DFT results

1. SrSiF (No. 166): r2SCAN meta-GGA silicon 3p occupation number per atom 3.2, DOS-weighted average of E − E_VBM over occupied Si 3p states -3.07 eV, fluorine 2p occupation number per atom 5.8, DOS-weighted average of E − E_VBM over occupied F 2p states -6.83 eV
2. Sr2CrN3 (Cmcm): r2SCAN meta-GGA density of states at the Fermi energy 0.33 per eV per atom
3. CuFe2O2(PO4)2 (No. 14): r²SCAN+U ρ 3.90 g/cc
4. TlBa4Bi3O12 (thallium barium bismuth oxide) (No. 12): r2SCAN meta-GGA volume-normalized absorption cross section of a small nanosphere in water (400–700 nm) 10 μm²/μm³, volume-normalized absorption cross section of a small nanosphere in water (700–1350 nm) 11 μm²/μm³
5. intermetallic Sr2Cu3GaSn4 (No. 115): r2SCAN meta-GGA magnitude of e²qQ/h at the Ga site 16.9 MHz, position of the highest-frequency peak in the gallium NQR spectrum 8.43 MHz
6. Na2BaSi2O6 (P21): r2SCAN meta-GGA C44 44.4 GPa, C55 18.9 GPa, C66 32.3 GPa, C15 -1.1 GPa, C25 -9.0 GPa, C35 -0.9 GPa
7. Li3SmSb2 (P-3m1): r2SCAN meta-GGA mean net atomic charge of Li from Bader analysis 0.86 e, mean net atomic charge of Sm from Bader analysis 1.62 e, mean net atomic charge of Sb from Bader analysis -2.10 e
8. CoCrO4 (cobalt chromium oxide) (No. 109): r²SCAN+U ρλ figure of merit along the worst transport axis 44.2 ×10⁻¹⁶ Ω m², degree of spin polarization of the current 100 %
9. Rb3LiPtO4 (C2/c): r2SCAN meta-GGA electron density-of-states effective mass 24 m_0, CB effective density of states at 300 K 3e+21 cm⁻³, spacing of the two lowest conduction bands in the spin channel of the CBM 0.11 eV, mh* 13 m_0, valence band DOS mass 16 m_0, effective valence band density of states (300 K) 1.7e+21 cm⁻³
10. intermetallic SrScSn (No. 62): r2SCAN meta-GGA formation energy from the elements -0.6 eV atom⁻¹
11. intermetallic Ti2VPt (No. 123): r2SCAN meta-GGA magnitude of the spin contribution to the vanadium magnetic moment in the presence of SOC 1.35 Bohr magnetons
12. Ta4FeNi (P4/mcc): r2SCAN meta-GGA total magnetic moment per atom 0.1 μB per atom
13. intermetallic Sc3AuGa5 (No. 189): r2SCAN meta-GGA ωp 2.85 eV, root mean square (RMS) electron velocity on the Fermi surface 4.16 ×10⁵ m/s, ρ0λ product 25.8 ×10⁻¹⁶ Ω m², minimum plasma energy ħω_p 2.79 eV, largest principal plasma frequency 2.95 eV, resistivity scaling figure of merit ρλ for the best axis 22.9 ×10⁻¹⁶ Ω m²
14. intermetallic MgPd3Ga2 (No. 164): r2SCAN meta-GGA bulk modulus 139 GPa
15. Ti5Ge3N (No. 193): r2SCAN meta-GGA germanium electric field gradient (Vzz) -10.5 ×10²¹ V/m², electric field gradient asymmetry η at the germanium nucleus 0.95, magnitude of e²qQ/h at the Ge site 49.6 MHz, position of the highest-frequency peak in the germanium NQR spectrum 7.63 MHz, nitrogen electric field gradient (Vzz) -1.31 ×10²¹ V/m², electric field gradient asymmetry η at the nitrogen nucleus 0.00
16. ScPu2Br6 (scandium plutonium bromide) (No. 12): r²SCAN+rVV10 mean Sc Bader volume 11.8 Å^3, mean Pu Bader volume 23.8 Å^3, mean Br Bader volume 35.3 Å^3
17. Fr2RuBr6 (francium ruthenium bromide) (No. 225): r²SCAN+rVV10 total magnetic moment per atom 0.2 μB per atom
18. Pd4AuIn (C2/m): r2SCAN meta-GGA C11 241 GPa, C12 140 GPa, C13 108 GPa, C22 237 GPa, C23 127 GPa, C33 252 GPa
19. La2IrAuC (P4/mmm): r2SCAN meta-GGA CIE L* 74, color coordinate a* 2, CIELAB b* 2, chroma C* 3
20. KPt5Ge2 (Immm): r2SCAN meta-GGA potassium 3p occupation number per atom 6.0, band center ε_3p − EF of occupied K states -13.96 eV, platinum 5d occupation number per atom 9.0, band center ε_5d − EF of occupied Pt states -3.41 eV, germanium 4s occupation number per atom 1.5, band center ε_4s − EF of occupied Ge states -9.57 eV
21. BiTeO4 (No. 9): r2SCAN meta-GGA bismuth 6s occupation number per atom 1.8, DOS-weighted average of E − E_VBM over occupied Bi 6s states -7.83 eV, bismuth 6p occupation number per atom 1.3, DOS-weighted average of E − E_VBM over occupied Bi 6p states -3.72 eV, tellurium 5s occupation number per atom 1.1, DOS-weighted average of E − E_VBM over occupied Te 5s states -8.97 eV
22. Ti5Ge3 (titanium germanide) (No. 140): r2SCAN meta-GGA titanium 3d occupation number per atom 3.0, band center ε_3d − EF of occupied Ti states -1.46 eV, germanium 4s occupation number per atom 1.4, band center ε_4s − EF of occupied Ge states -9.15 eV, germanium 4p occupation number per atom 3.2, band center ε_4p − EF of occupied Ge states -3.13 eV
23. Rb2NaVCl6 (rubidium sodium vanadium chloride) (No. 225): r²SCAN+U+rVV10 calculated lowest direct bandgap 1.61 eV
24. intermetallic YPd2Sn4 (No. 62): r2SCAN meta-GGA yttrium 4d occupation number per atom 2.1, band center ε_4d − EF of occupied Y states -2.88 eV, palladium 4d occupation number per atom 9.3, band center ε_4d − EF of occupied Pd states -3.83 eV, tin 5s occupation number per atom 1.5, band center ε_5s − EF of occupied Sn states -7.49 eV
25. CdReO4Cl (No. 12): r2SCAN meta-GGA mh* along b 3.3 m_0, hole effective mass along the a axis 7.8 m_0
26. intermetallic YbCu4Ga8 (No. 139): r2SCAN meta-GGA (remark: metallic, and in good metals electrons carry most of the heat) K/G 2.47, compressional wave velocity 4.23 km s⁻¹, transverse elastic wave velocity vt 2.17 km s⁻¹, mean sound speed 2.43 km s⁻¹, Debye temperature (ΘD) 292 K, amorphous limit of the lattice thermal conductivity 0.78 W/(m K)
27. BaTa2O6 (barium tantalum oxide) (No. 123): r²SCAN shifted to the HSE06 gap long-wavelength refractive index 2.12, high-frequency dielectric constant ε∞ 4.48, refractive index at 589 nm 2.18, Δn(λ → ∞) 0.019, optical birefringence at 589 nm 0.023, Abbe number (νd) 25
28. intermetallic VTc (No. 221): r2SCAN meta-GGA mean V Bader volume 9.6 Å^3, mean Tc Bader volume 17.6 Å^3
29. intermetallic SrCaMg (No. 129): r2SCAN meta-GGA R(450 nm) 70 %, R(550 nm) 80 %, R(633 nm) 80 %, R(650 nm) 79 %
30. CeRh2B2C (No. 139): r2SCAN meta-GGA mean net atomic charge of Ce from Bader analysis 1.75 e, mean net atomic charge of Rh from Bader analysis -0.46 e, mean net atomic charge of B from Bader analysis 0.74 e, mean net atomic charge of C from Bader analysis -2.30 e
31. Rh5Ga2As (rhodium gallium arsenide) (No. 55): r2SCAN meta-GGA ε″ (interband, 0.5 eV) 60, ε″ (interband, 0.75 eV) 43, ε″ (interband, 1 eV) 36, ε″ (interband, 1.25 eV) 35, ε″ (interband, 1.5 eV) 30, ε″ (interband, 2 eV) 29
32. intermetallic Ca5In (No. 123): r2SCAN meta-GGA volume 38 Å3/atom